gas-phase ligand-exchange pathway from Co(tmeda)Cl2 + SiH2Cl2 to CoH(tmeda)Cl + SiHCl3, tmeda: tetramethylethylenediamine / ωB97X-D3(BJ) / Co-Cl distance (reacting bond in the first reactant): 2.21 Å / Co-Cl Mayer bond order (reacting bond in the first reactant): 0.85 / Hirshfeld charge on the Co in the first reactant: 0.26 e / Si-H distance (reacting bond in the second reactant): 1.47 Å / Si-H Mayer bond order (reacting bond in the second reactant): 0.94 / Hirshfeld charge on the Si in the second reactant: 0.35 e